Computed values

Task: estimate the DFT (PBEsol) result for ordered ScTiSi0.25Ge0.75 [I4mm, tetragonal].
Answer: bulk modulus 106 GPa

Task: estimate the DFT (PBEsol) result for Ti4CN2 [I-4m2, tetragonal].
Answer: bulk modulus 241 GPa

Task: estimate the PET-MAD-S 1.6 (machine-learned potential) result for Ca2Al2In [Immm, orthorhombic].
Answer: bulk modulus 43 GPa

Q: What does PET-MAD-S 1.6 (machine-learned potential) give for Nb2GaP [R-3m, rhombohedral]?
A: The bulk modulus is 130 GPa.

Q: What does DFT (PBEsol) give for Li2SnPbSe3 [Cm]?
A: The bulk modulus is 25 GPa.

Q: What does DFT (PBEsol) give for MgYPdAu [F-43m]?
A: The bulk modulus is 97 GPa.

Q: What does PET-OMat-S (machine-learned potential) give for TaNbMoRh [P4mm]?
A: The bulk modulus is 214 GPa.

Q: What does PET-MAD-S 1.6 (machine-learned potential) give for Ca3PbF8 [Pm-3m, cubic]?
A: The bulk modulus is 81 GPa.